| compound | case | theory | remark | absolute electrostatic potential energy difference between the vacuum regions on either side of the slab [eV] |
|---|---|---|---|---|
| M-phase (P21/c) HfO2 (010) film with 6 layers of metal ions and vacuum on both sides | HF coverage of 1 per 26 Å² on each side | LDA on r2SCAN+rVV10 geometries | not checked against measurements; sensitive to the arrangement of H | 0.00 |